DFT results

NaSr2ReO6 (P21/c) / r2SCAN / minimum rhenium–oxygen bond distance d_min: 1.87 angstrom / minimum sodium–oxygen bond distance d_min: 2.28 angstrom / minimum strontium–oxygen bond distance d_min: 2.49 angstrom
intermetallic LaRuIn5 (P4/mmm) / r2SCAN / minimum ruthenium–indium bond distance d_min: 2.77 angstrom / minimum lanthanum–indium bond distance d_min: 3.32 angstrom
Nb4 P2 S21 (C2) / r2SCAN+rVV10 / minimum phosphorus–sulfur bond distance d_min: 2.01 angstrom / S–S nearest-neighbor distance: 2.02 angstrom / minimum niobium–sulfur bond distance d_min: 2.47 angstrom
intermetallic La3AgAl2 (P4/mmm) / r2SCAN / minimum lanthanum–aluminum bond distance d_min: 3.25 angstrom / minimum lanthanum–silver bond distance d_min: 3.33 angstrom
RbPbAuS2 (Cmme) / r2SCAN+rVV10 / minimum gold–sulfur bond distance d_min: 2.32 angstrom / minimum lead–sulfur bond distance d_min: 2.92 angstrom / minimum rubidium–sulfur bond distance d_min: 3.33 angstrom
LiAlTeSe (Cc) / r2SCAN+rVV10 / minimum aluminum–selenium bond distance d_min: 2.40 angstrom / minimum lithium–selenium bond distance d_min: 2.55 angstrom / minimum aluminum–tellurium bond distance d_min: 2.61 angstrom
Sc8CTe3Se3 (R-3m) / r2SCAN / minimum scandium–carbon bond distance d_min: 2.27 angstrom / minimum scandium–selenium bond distance d_min: 2.64 angstrom / minimum scandium–tellurium bond distance d_min: 2.95 angstrom
NiRhGe (Pnma) / r2SCAN / minimum nickel–germanium bond distance d_min: 2.33 angstrom / minimum rhodium–germanium bond distance d_min: 2.50 angstrom
NH4CH2NS2 (Pca21) / r2SCAN+rVV10 / minimum hydrogen–nitrogen bond distance d_min: 1.01 angstrom / minimum carbon–nitrogen bond distance d_min: 1.33 angstrom / minimum carbon–sulfur bond distance d_min: 1.72 angstrom
Ca2PbZrO6 (R3) / r2SCAN / minimum zirconium–oxygen bond distance d_min: 2.05 angstrom / minimum lead–oxygen bond distance d_min: 2.14 angstrom / minimum calcium–oxygen bond distance d_min: 2.32 angstrom
KCu2H3Se2O10 (C2/m) / r2SCAN+U / minimum hydrogen–oxygen bond distance d_min: 0.98 angstrom / minimum selenium–oxygen bond distance d_min: 1.62 angstrom / minimum copper–oxygen bond distance d_min: 1.95 angstrom / minimum potassium–oxygen bond distance d_min: 2.72 angstrom
K2LiLaBr6 (P21/c) / r2SCAN+rVV10 / minimum lithium–bromine bond distance d_min: 2.72 angstrom / minimum lanthanum–bromine bond distance d_min: 2.92 angstrom / minimum potassium–bromine bond distance d_min: 3.26 angstrom